methylated amorphous SiO2 with 2.8 × 10¹⁴ Si-CH3/cm² and 1.4 × 10¹⁴ OH/cm² (SiOCH model), reaction O-H* + MoOCl4 → O-MoCl4(OH)*, 1.45 nm² surface unit cell by rev-vdW-DF2//r2SCAN+rVV10 (remark: r2SCAN+rVV10 missed its lab check on barriers; one patch of a glass that a learned potential made; the slab may have a lower form) => energy barrier with respect to the adsorbed state 1.28 eV, transition-state level, with the zero of energy at the separated reactants 0.62 eV